Nb6PtAl (space group Pm-3) by r2SCAN → bare Drude plasma energy 3.22 eV, position of the lowest plasmon resonance 21.08 eV, plasmonic quality factor −ε<sub>1</sub>/ε<sub>2</sub> at 633 nm 0.24, α<sub>s</sub> (opaque sample) 33 %, visible light transmission (VLT) through a 10 nm film 14 %, mean imaginary part of the interband dielectric function from 800 to 2500 nm 62
Bi<sub>4</sub>Au<sub>3</sub>Gd<sub>3</sub> (space group #220) by r2SCAN+rVV10 → pressure derivative of the band gap 21.0 meV/GPa, calculated band gap volume deformation potential -1.68 eV, calculated dE_g^dir/d ln V -1.79 eV, volume scaling exponent of the magnetic moment 0.03, bulk modulus B 79.9 GPa